MACE-MPA-0 (machine-learned potential) run on Ag3NaCl2Br2 (R-3m, rhombohedral), pressurized to 1 GPa finished: mean atomic volume = 23.2 Å³ per atom
GGA-PBE run on SnSi2C3 (Cm, monoclinic), (001) in-plane biaxial strain of +1.5% finished: calculated lowest direct bandgap = 1.429 eV